First-principles data

rev-vdW-DF2 gives the reaction Mo(C6H6)2* → Mo(cyclo[CCHCHCHCHCH])(C6H6)* + H* on Mo(110) precovered with 1.1 C6H6 per nm² (slab cell with a surface area of 1.75 nm²) (remark: this method missed its lab check on clean surfaces' barriers; any barrier to entering the layer is left out) a transition-state energy referenced to the vapour-phase reactant of -0.99 eV.
optB88-vdW//rev-vdW-DF2 predicts that HF(ads) → F(ads) + H(ads) over Ru(0001) at 3.9 nm⁻² CO precoverage (slab cell with a surface area of 1.02 nm²) (remark: the same calculation in rev-vdW-DF2 missed its lab check on clean surfaces' barriers; any barrier to entering the layer is left out) has a transition-state energy referenced to the vapour-phase reactant of 0.13 eV.